{"compound": "MgSc₃C", "space_group": "No. 221", "method": "DFT-r2SCAN", "bulk elastic modulus [GPa]": 89}
{"compound": "V2Fe3Al", "space_group": "P4/mmm", "method": "PET-OMat-S (machine-learned potential)", "bulk elastic modulus [GPa]": 186}
{"compound": "LiYSe₂", "space_group": "No. 164", "method": "DFT-PBEsol", "bulk elastic modulus [GPa]": 43}
{"compound": "Mn₂FeCoHfZrSi₄", "space_group": "No. 3", "method": "PET-OMat-S (machine-learned potential)", "bulk elastic modulus [GPa]": 164}
{"compound": "SrSn₂", "space_group": "No. 62", "method": "PET-OMAD-S (machine-learned potential)", "bulk elastic modulus [GPa]": 26}
{"compound": "ZnIn3AsS4", "space_group": "P1", "method": "HISS", "bulk elastic modulus [GPa]": 34}
{"compound": "IrCu₂", "space_group": "No. 12", "method": "SevenNet-0 (machine-learned potential)", "bulk elastic modulus [GPa]": 195}
{"compound": "Cs₄NaLi₃Se₄", "space_group": "No. 121", "method": "DFT-PBEsol", "bulk elastic modulus [GPa]": 20}